HSE06+rVV10 on r²SCAN+rVV10 geometries run on single Ta adatom on a free-standing pristine 1T-TiS2 monolayer (remark: the same calculation in r2SCAN+rVV10 missed its lab check) finished: relative energy of the permeation transition state (reference: isolated atom) = -5.66 eV
GGA-PBEsol run on polar Pca2₁ phase of ZrO2 doped with N on 3.12% of anion sites and compensated by vacancies on 1.56% of O sites, (111) film at -2% biaxial strain, Zr32O61N2 cell (remark: not checked against measurements) finished: calculated Eg (counting any defect levels) = 3.35 eV
r²SCAN+rVV10 run on monoclinic (P21/c) ZrO2 with Zn on 3.12% of the cation sites and compensating vacancies on 1.56% of the O sites, clamped to the polar phase's (001) plane at -2% biaxial strain, in its own lowest orientation, one quasi-random Zr31ZnO63 cell finished: average AIM (Bader) charge of Zn = 1.37 e, average AIM (Bader) charge of Zr = 2.67 e, average AIM (Bader) charge of O = -1.34 e
r²SCAN + T-matrix run on α-aluminum oxide, W_Al center, neutral, 3 unpaired electrons (remark: not checked against measurements; leaves out scattering by the defect's spin or reorientation) finished: ν_res for phonon scattering = 3.9 THz
PBEsol on r²SCAN geometries run on TiSi2 (titanium disilicide) (Fddd, No. 70), vacancy-mediated migration of aluminum, on Si's site, paired with a vacancy of Si, axes a < b < c, rich limits set by the pure elements or spontaneous vacancies, ignoring other compounds (remark: the same calculation in r2SCAN missed its lab check; diffusion in real samples may be far faster) finished: activation energy for diffusion including vacancy formation in the titanium-rich limit = 2.62 eV, activation energy for diffusion including vacancy formation in the silicon-rich limit = 3.63 eV
r²SCAN-D4/SMD//B3LYP-D4 run on aqueous cleavage of the In-N bond of [In(OH)3-NH2]⁻ (a cluster model of InN in an alkali) by HF with H3O⁺, 3 further explicit waters, etchant at 1 mol/L, its parts already together, a path on which the metal first binds the new group (remark: this method missed its lab check; includes the metal's uptake of water; the metal may hold too few waters) finished: ΔG(separated reactants → reactant complex) at 25 °C = -175.3 kJ mol⁻¹, ΔG of TS1 for In-F bond formation at 25 °C with respect to the separate reactants = -146.3 kJ mol⁻¹, ΔG of the intermediate vs. separated reactants (bond intact, new ligand other than H2O on the metal, 25 °C) = -180.2 kJ mol⁻¹, Gibbs energy at 25 °C of the second transition state, where the indium–nitrogen bond breaks, referenced to infinitely separated reactants = -131.3 kJ mol⁻¹, free energy of the product complex with respect to the isolated reactants at 25 °C = -161.7 kJ mol⁻¹
LAK on r²SCAN geometries run on amorphous In-Ga mixed oxide with a molar In-to-Ga ratio of 1:1, O atom (neighbours Ga at 1.83 Å (which has 3 O), In at 2.15 Å (5 O), In at 2.20 Å (6 O); 2.89 Å from the defect) at an O vacancy (charge +1; the missing O was bonded to 3 Ga; nearest metals Ga at 1.9 Å, Ga at 2.2 Å, Ga at 2.2 Å, Ga at 3.3 Å and In at 3.3 Å) (remark: a learned potential made the glass; it may ionize in a larger cell; this form is never the stable one in HSE06) finished: s-orbital spin population in the atom's PAW sphere = 0.006 electrons, l = 1 projected spin population in the atom's PAW augmentation sphere = 0.041 electrons
PBE0-D3(BJ)/SMD//B3LYP-D4 run on reaction HF + Zr(OH)3(NHZr(OH)3) → Zr(OH)3(NH2) + ZrF(OH)3 in aqueous solution, undissociated molecules at 1 mol/L in pure water, no explicit solvent (remark: checked against only a few measurements; the continuum hydrates HF too weakly) finished: ΔG at 25 °C = -124.3 kJ mol⁻¹
ωB97X-D3(BJ) run on gaseous HfF4(thf), name: tetrafluoro(tetrahydrofuran)hafnium finished: largest F–Hf–O bond angle = 178 °
ωB97M-V//ωB97X-D3(BJ) run on gas-phase silylation reaction SiH2Cl2 + Si2H6 → SiH3SiHCl2 + SiH4 finished: transmission coefficient κ (Eckart tunneling, highest TS, 100 °C) = 1.1, transmission coefficient κ (Eckart tunneling, highest TS, 200 °C) = 1, transmission coefficient κ (Eckart tunneling, highest TS, 300 °C) = 1, transmission coefficient κ (Eckart tunneling, highest TS, 400 °C) = 1
TASK run on Cu_Ga defect near the interface between amorphous Al2O3 and the amorphous InGaZnO4 beneath it, 1.9 Å into the amorphous InGaZnO4 from interface 1 (remark: one site in one model; the glass itself may hold the carrier; includes a wider rearrangement of the stack; its depth differs with its charge; the same calculation in HSE06 missed its lab check) finished: ε(+2/0) − E_VBM, a-InGaZnO4 = 0.13 eV
HSE06 on r²SCAN geometries run on amorphous In-Ga-Zn oxide (In:Ga:Zn = 4:2:3), O atom (bonded to 2 In and 1 Ga; to 3 In and 1 Ga without the defect; 3.26 Å from the defect) at interstitial H (charge -1; as a hydroxyl; nearest metals In at 2.6 Å, In at 2.7 Å, In at 3.0 Å, Zn at 3.0 Å and In at 3.2 Å) (remark: such values missed their lab check; a learned potential made the glass; metals trap two of the electrons, and in HSE06 such forms are almost never as stable as charge +1) finished: C_Q(¹⁷O) = 5.23 MHz
RPBE//rev-vdW-DF2 run on adlayer of CoCp on Co/Si-terminated CoSi(100), 1.56 nm² cell (remark: not checked against measurements; a forced packing, past saturation) finished: adlayer formation energy per adsorbate at 5.1/nm², with bulk Co, gaseous CH4 and gaseous H2 as reference states = 7.73 eV
r²SCAN+rVV10 run on AlN glass, reaction Al-N + NH3 → Al-NH2 + H-N of one molecule with one Al-N bond, at one 1.86 Å bond picked for a low product, with the attacked Al bonded to 4 N, and the leaving N to 4 Al at angles of 94°, 101° and 139° to the bond (remark: a learned potential made the glass; other bonds change too; the attacked bond doesn't fully break; includes a lasting rearrangement of the glass) finished: ZPE correction to the TS energy (relative to the gas-phase molecule and the empty glass) = 0.01 eV, zero-point energy correction to the reaction energy (relative to the free gas and the empty glass) = 0.16 eV
r²SCAN run on amorphous Ga-Zn oxide (Ga:Zn = 1:5), Zn atom (bonded to 4 O; 3.46 Å from the defect) at an O vacancy holding one H (charge -1; as H on metal; the missing O was bonded to 4 Zn; nearest metals Zn at 1.4 Å, Zn at 1.6 Å, Zn at 1.8 Å, Zn at 2.2 Å and Zn at 3.6 Å) (remark: not checked against measurements; a learned potential made the glass; metals trap two of the electrons, and in HSE06 such forms are almost never as stable as charge +1; without the cell's charged background, about 0.2 eV higher per unit of positive charge; with the core hole its sign may differ) finished: initial-state contribution to the Zn 1s binding energy shift from the average over Zn atoms in the defect-free film = -0.11 eV, Zn 1s binding energy shift in the initial-state approximation, relative to the same atom without the defect = -0.07 eV
HSE06 ΔSCF on r²SCAN geometries run on amorphous InGaZnO_x (In/Ga/Zn molar ratio 2/1/1), O atom (neighbours In at 2.05 Å (which has 4 O), Zn at 2.10 Å (5 O), In at 2.24 Å (6 O), In at 2.29 Å (6 O)), defect-free, quenched sample 3 (remark: not checked against measurements; a learned potential made the glass) finished: ΔBE(O 1s) relative to the O mean in the defect-free film = -0.14 eV